Calculated properties

- C₁₂H₁₀AgN₃O₅ (C2): r2SCAN+rVV10 electron effective mass at 2° from the c axis 3.0 m₀, conduction-band effective mass along b 7.8 m₀, conduction-band effective mass 2° off the bc-plane normal 17 m₀